{"compound": "the reaction TaNBr2* → TaBr2* + N* on N-terminated ε-TaN(10-11)", "method": "rev-vdW-DF2", "remark": "the saddle has no imaginary mode on a rigid slab", "breaking Ta-N bond distance at the TS [Å]": 3.42, "Bader charge on the adsorbate in the transition state (net) [e]": -0.99, "ZPE difference between transition state and initial state [eV]": -0.03}